Computed values

elementary step CH₃CH(CH₂)NC(CH₃)NCH(CH₃)CH₃* → CH₃CH(CH₃)NC(CH₃)NC(CH₂)CH₃* + H* at the Co/Si-terminated (100) surface of CoSi by r2SCAN+rVV10//rev-vdW-DF2 (remark: not checked against measurements; the slab's lower magnetic state isn't used) → reaction energy at infinite separation of the adsorbed species -0.10 eV
Al/Ni-terminated NiAl(110) with one Ni atom 4.2 Å below the surface replaced by Br by BEEF-vdW on rescaled rev-vdW-DF2 geometries (remark: the same calculation in rev-vdW-DF2 missed its lab check on pure metals) → substitution energy with Br referenced to HBr(g) − ½ H₂(g) and Ni to ferromagnetic bulk Ni 5.11 eV
InGaZnO₄ with an amorphous structure, O atom (bonded to 2 Ga and 1 Zn; 3.29 Å from the defect) at an O vacancy holding one H (charge -1; as H on metal; the missing O was bonded to 2 Ga and 1 Zn; nearest metals Ga at 1.9 Å, Zn at 2.5 Å, Ga at 2.9 Å, Ga at 3.1 Å and In at 3.6 Å) by DFT-r2SCAN (remark: such values missed their lab check; a learned potential made the glass; metals trap two of the electrons, and in HSE06 such forms are almost never as stable as charge +1; includes a lasting rearrangement of the glass) → C_Q(¹⁷O) 6.30 MHz, quadrupolar asymmetry 0.40
a free-standing (-101) film of 8 cation layers cut from monoclinic (P21/c) ZrO2, at +1.5% biaxial strain, bare by HSE06 on r2SCAN+rVV10 geometries (remark: not checked against measurements; the k-mesh can miss a band edge) → energy from the valence band maximum to the vacuum level (average of both surfaces) 7.30 eV, electron affinity E_vac − EC (avg. of both sides) 1.82 eV, calculated E_gap (counting any surface states) 5.48 eV
aniline adsorbed on bare bixbyite Y2O3(111), molecular adsorbate, areal density 0.52 nm⁻² by r2SCAN+rVV10 → sum of the net atomic Bader charges over the adsorbate 0.00 e, VL shift upon adsorption -0.35 eV
Pca21-phase Hf₀.₅Zr₀.₅O₂ doped with 3.12% La and 3.12% Y (cation-site basis) and containing 1.56% compensating O vacancies (O-site basis), stress-free, single Hf₁₅Zr₁₅LaYO₆₃ special quasirandom structure, collective polarization reversal through the Pbcm intermediate with oxygen crossing the cation planes by HSE06 on r2SCAN+rVV10 geometries (remark: not checked against measurements) → ferroelectric switching barrier 168.6 meV per formula unit
amorphous oxide with a metal composition of In:Ga:Zn = 3:1:2, O atom (bonded to 2 In and 1 Zn at 1.95 to 2.06 Å), defect-free, melt-quenched sample 7 by HSE06 on r2SCAN geometries (remark: such values missed their lab check; a learned potential made the glass) → C_Q(¹⁷O) 5.14 MHz
IrAl in Pm3̄m, Fe on Ir's site at the antiphase boundary on (110), shift vector 1/2[11̄1], laterally offset from the ideal fault structure by DFT-r2SCAN → Q_Bader(Fe), site nearest the fault plane -0.41 e, nearest-neighbor distance of Fe on the site nearest the fault plane 2.578 angstrom, QTAIM charge of Fe at a site remote from the fault -1.07 e, Fe nearest-neighbour distance far from the fault plane 2.531 angstrom, relaxation volume far from the fault -4.3 Å^3
gaseous Rh(MeCp)(cod), name: (1,5-cyclooctadiene)(methylcyclopentadienyl)rhodium by ωB97M-V//ωB97X-D3(BJ) → ΔE for cation relaxation from the neutral equilibrium structure -0.57 eV
Hf₀.₅Zr₀.₅O₂ in the antipolar Pbca phase with Ge substituting on 6.25% of cation sites and uncompensated V_O on 3.12% of O sites, zero pressure, one Hf₁₅Zr₁₅Ge₂O₆₂ SQS by r2SCAN+rVV10 → cell volume normalized per cation site 33.41 Å^3
gaseous ReOCl⁻, doublet, anion of: chlorooxorhenium by ωB97X-D3(BJ) → E_ZPE 0.086 eV
elementary step CH₂CCHCCH* → CHCCHCCH* + H* at the Al/Co-terminated (110) surface of CoAl by RPBE//rev-vdW-DF2 → ETS − EIS, with the adsorbed reactant as initial state 0.57 eV, apparent activation barrier, referenced to the gas-phase reactant -2.44 eV
SiO₂(101) (α-cristobalite, NH₂ coverage 4.9 nm⁻²), reaction N-H* + HfCl4 → N-HfCl3* + HCl, 1.63 nm² periodic slab, gas held at 10 Pa by transition-state theory on rev-vdW-DF2//r2SCAN+rVV10 (remark: this method missed its lab check on sticking probabilities; the slab has a lower form; the surface is metastable, as it has a lower form) → Arrhenius activation energy at 250 °C, relative to the adsorbed state 1.00 eV, log10 k_fwd (k_fwd in s⁻¹, adsorbed reactant) at 250 °C 1.9, log10 of the back-reaction rate constant in s⁻¹ at 250 °C 11.7, lg of the reactive collision probability at the surface at 250 °C -3.0
diamond-cubic Ge in Fd-3m, Si on Ge's site next to Sn on Ge's site, at the measured lattice, charge 0, C3v symmetry by DFT-r2SCAN → Si–Ge separation averaged over 3 neighbours of the defect's silicon atom (64-site supercell, single-k-point sampling) 2.391 angstrom, net spin magnetic moment 0 Bohr magnetons
polar Pca2₁ phase of Hf₀.₅Zr₀.₅O₂ with 6.25 cat.% La and compensating vacancies on 1.56% of O sites, (001) film, +1% biaxial strain, one Hf₁₅Zr₁₅La₂O₆₃ SQS by HSE06 on r2SCAN+rVV10 geometries (remark: not checked against measurements) → calculated E_gap (counting any defect levels) 4.97 eV
wurtzite AlN with Sc on 25% of the cation sites, with the dopants filling adjacent basal planes in turn, stress-free, Al36Sc12N48 cell, single domain by DFT-r2SCAN → d33 6.3 pm/V, d31 -2.6 pm/V, d15 -6.4 pm/V, film piezoelectric modulus d33,f under substrate clamping, along c 4.33 pm/V
(2×2)-O/Ru(0001) (0.25 ML, hcp hollow), C atom (bonded to 2 N, and to O of the surface) of intact adsorbed 1,3-dimethylimidazol-2-ylidene, adsorbed at an areal density of 0.99/nm² by r2SCAN on r2SCAN+rVV10 geometries (remark: a bond of the surface opens) → Q_Bader of C (ground state) 1.57 e, Bader atomic charge q(C) in the core-hole final state, hole charge counted 0.28 e, core-hole-induced increase in the adsorbate's Bader electron count (overestimates CT) 1.52
Mo(CH2CHCH2)Cp(CO) adsorbed on Mo(111) by RPBE//rev-vdW-DF2 (remark: the same calculation in rev-vdW-DF2 missed its lab check) → formation energy taking Mo(s), CH₄(g), H₂O(g) and H₂(g) as the reference states 9.99 eV
short-circuited metal-ferroelectric-metal stack of orthorhombic Pca2_1 Hf₀.₅Zr₀.₅O₂(001) with VO₂-terminated SrVO₃(001) on both sides, 8 cation planes thick, ordered alloy, cubic perovskite SrVO3 strained to fit the film, abrupt single-domain model, polarization counted from cubic fluorite by r2SCAN+rVV10 (remark: this method missed its lab check; the electrode is strained by up to 6.8%; an electrode reconstructed; sensitive to spin; includes any change in the interface's bonding) → n-type Schottky barrier for P away from the electrode relative to P toward it -0.05 eV, change in electron Schottky barrier height on polarization reversal, scaled to a thick film (P away from minus toward the electrode) -0.05 eV, effective electrode screening length (λ_eff) -0.004 angstrom
vacant O site in amorphous In–Zn oxide (In:Zn = 1:1), number of atoms: 162, sample index: 1 by HISS (remark: a learned potential made the glass; not checked against measurements; corrected for the glass's own relaxation) → EC − ε(+2/0) with each charge state at its lowest-energy site 0.00 eV
an extra Zn atom in amorphous SiO2 of ordinary density, built by bond switching, charge 0, mean over cells' lowest sites by DFT-r2SCAN (remark: the glass is a bond-switching model) → electrons lost by Zn according to Bader charge analysis 0.08 e, net magnetic moment (spin) 0 Bohr magnetons
layer of CH₃C adsorbed on the nickel/silicon-terminated (010) face of NiSi (indexed with b < a < c), slab area 1.16 × 10⁻¹⁴ cm² per cell by rev-vdW-DF2 (remark: the surface itself rearranges) → Φ(θ = 5.2 nm⁻²) 3.97 eV, layer-averaged Bader charge of the adsorbates at a surface density of 5.2 nm⁻² -1.41 e, Φ(θ = 6.9 nm⁻²) 3.89 eV, layer-averaged Bader charge of the adsorbates at a surface density of 6.9 nm⁻² -1.31 e, Φ(θ = 7.8 nm⁻²) 3.79 eV, layer-averaged Bader charge of the adsorbates at a surface density of 7.8 nm⁻² -1.29 e
amorphous In-Ga-Zn oxide (In:Ga:Zn = 1:3:6), Zn atom (bonded to 5 O; 3.98 Å from the defect) at interstitial H (charge -1; as a hydroxyl; nearest metals Zn at 2.4 Å, Zn at 2.5 Å, Ga at 2.8 Å, Ga at 2.9 Å and Zn at 2.9 Å) by DFT-r2SCAN (remark: not checked against measurements; a learned potential made the glass; it may ionize in a larger cell; metals trap two of the electrons, and in HSE06 such forms are almost never as stable as charge +1; without the cell's charged background, about 0.2 eV higher per unit of positive charge; with the core hole its sign may differ) → initial-state zinc 1s core-electron binding energy minus its mean value in the film without defects -0.17 eV, initial-state contribution to the Zn 1s binding energy shift, referenced to the same atom with no defect present 0.01 eV
amorphous In-Ga mixed oxide with a molar In-to-Ga ratio of 3:1, O atom (neighbours In at 2.08 Å (which has 4 O), In at 2.09 Å (5 O), In at 2.63 Å (6 O); 3.28 Å from the defect) at an O vacancy (charge 0; the missing O was bonded to 3 In and 1 Ga; nearest metals In at 1.9 Å, In at 2.2 Å, In at 2.5 Å, Ga at 3.1 Å and Ga at 3.5 Å), convolved with a 1 eV broadening function, energies calibrated on the observed peak of ZnO by r2SCAN with a full core hole (remark: such values missed their lab check; a learned potential made the glass; it may ionize in a larger cell; includes a lasting rearrangement of the glass) → X-ray absorption onset E_onset at the O K edge (0.25 Mb criterion) 529.87 eV, center of mass of the O K-edge XAS spectrum between 528 and 548 eV 537.98 eV, energy position of peak 1 of 2 in the O K-edge X-ray absorption near-edge structure 533.0 eV, O K-edge absorption peak energy (2nd of 2 peaks) 537.5 eV
reaction of TiF₄ with HCl to form TiClF₃ and HF in the gas phase by ωB97X-D3(BJ) → ΔS‡(298 K, 1 bar) relative to separated reactants on the singlet surface -129.1 J/(mol K), ZPE correction to the singlet barrier height measured from the isolated reactants 1.4 kJ mol⁻¹
isolated As⁰–Ta⁰ atom pair, state: lowest found, energy reference: free atoms by scalar-relativistic r2SCAN (remark: not checked against measurements; lacks spin-orbit coupling, which matters here) → interaction potential at an internuclear distance of 1.6 Å 10.00 eV, interaction potential at an internuclear distance of 1.8 Å 0.745 eV, interaction potential at an internuclear distance of 2 Å -2.897 eV, interaction potential at an internuclear distance of 2.2 Å -3.883 eV
one Zn atom on free-standing pristine monolayer 1T-PtSe2 by r2SCAN+rVV10 (remark: not checked against measurements) → through-plane migration barrier across the sheet from the deepest site 2.06 eV
Si2Cl6 adsorbed on bare β-Ga2O3(010), coverage 0.73 per nm², intact by RPBE-D3//r2SCAN+rVV10 (remark: not checked against measurements; partly dissociated, with a bond stretched by over 18%; the surface is metastable, as it has a lower form; at best metastable, as a reacted form is lower in r2SCAN+rVV10) → E_slab+ads − E_slab − E_ads,free -1.93 eV
ScAl in Pm3̄m, F in an interstitial position (Fᵢ), in equilibrium with F₂ at 1 bar, compound phases excluded by RPBE on rescaled r2SCAN geometries (remark: not checked against measurements; beyond the dilute limit, so only a formal value) → log₁₀ solubility of F (F/host atomic ratio) at 100 °C 30.3, log₁₀ solubility of F (F/host atomic ratio) at 400 °C 15.3, log₁₀ solubility of F (F/host atomic ratio) at 800 °C 8.4
hexagonal close-packed Re, r2SCAN-relaxed structure by DFT-PBEsol (remark: the lattice has imaginary phonons at 295 K in one or more functionals) → (ρ₀λ)_a, constant mean free path 6.95 ×10⁻¹⁶ Ω m², resistivity–mean free path product for transport along c, constant-λ approximation 4.49 ×10⁻¹⁶ Ω m², product of bulk resistivity and electron mean free path ρ0λ (constant λ, conductivity averaged over directions) 5.88 ×10⁻¹⁶ Ω m²
adsorbed CN layer on the Si-terminated (210) surface of TiSi (lattice constants b < c < a), slab area 0.97 × 10⁻¹⁴ cm² per cell by RPBE//rev-vdW-DF2 (remark: not checked against measurements; at best metastable in rev-vdW-DF2; a forced packing, past saturation) → integral formation energy per adsorbate at 13.3 nm⁻² coverage, vs. CH₄(g), NH₃(g) and H₂(g) 4.00 eV
Zr(NH₂)₂ + Cl channel of gas-phase ZrCl(NH₂)₂ dissociation by B2GP-PLYP-D3(BJ)//ωB97X-D3(BJ) (remark: not checked against measurements; a ground state's spin is unsure) → bond strength (BDE, 0 K) 5.55 eV